Calculated properties

BaMgTe2 (Pnma)
functional: hybrid DFT (HSE06)
theoretical least direct gap: 1.95 eV
theoretical band gap with spin-orbit coupling: 1.81 eV
theoretical least direct gap with spin-orbit coupling: 1.81 eV

ZnLiKH4 (P63)
functional: DFT (r2SCAN)
mean Bader basin volume (K): 22.0 Å³
mean Bader basin volume (Li): 3.9 Å³
mean Bader basin volume (Zn): 17.9 Å³
mean Bader basin volume (H): 13.3 Å³

K2BaS12O12 (P2/c)
functional: DFT (r2SCAN)
field gradient Vzz (Ba): 3.86 ×10²¹ V/m²
field gradient's asymmetry (Ba): 0.82
quadrupole coupling size (Ba): 22.0 MHz
highest NQR line (Ba): 12.2 MHz

Cu2AgKCl4 (I222)
functional: r²SCAN+rVV10
mean electron mass: 0.56 electron masses

La3CoAl2O9 (P-3m1)
functional: r²SCAN+U
electrons per atom (filled shells, Al 3p): 0.6
band centre from the valence band top (filled shells, Al 3p): -4.19 eV
electrons per atom (filled shells, O 2p): 5.0
band centre from the valence band top (filled shells, O 2p): -2.38 eV

Ca3In2Sb4 (Pnnm)
functional: r²SCAN+rVV10
electrons per atom (filled shells, In 5s): 1.1
band centre from the valence band top (filled shells, In 5s): -6.47 eV
electrons per atom (filled shells, In 5p): 1.9
electrons per atom (filled shells, Sb 5s): 1.7
band centre from the valence band top (filled shells, Sb 5s): -9.30 eV
electrons per atom (filled shells, Sb 5p): 4.2

Pd8TeSe2 (C2/m)
functional: DFT (r2SCAN)
energy of formation: -0.19 eV per atom

P2TeO7 (P-1)
functional: DFT (r2SCAN)
hole density of states mass: 4.4 m_e
effective density of valence states at 300 K: 2.3e+20 per cm³
distance to the next valence band: 0.13 eV

Pd8AsS2 (C2/m)
functional: DFT (r2SCAN)
reflectance (450 nm): 45 %
reflectance (550 nm): 48 %
reflectance (633 nm): 49 %
reflectance (650 nm): 51 %

Nb2EuRa3O9 (P-3m1)
functional: r²SCAN+U
Curie temperature: 1.0 K
mean field temperature: 1.3 K
Curie Weiss temperature: 1.3 K
magnon bandwidth: 0.13 meV
spin wave stiffness: 0.84 meV Å²
exchange stiffness: 0.01 pJ/m

Rb5PSe4F2 (Amm2)
functional: r²SCAN+SOC
r2SCAN gap with the coupling: 2.04 eV

SnRh2Ca8 (C2/m)
functional: DFT (r2SCAN)
mean Bader charge (Ca): 1.16 e
mean Bader charge (Rh): -3.29 e
mean Bader charge (Sn): -2.71 e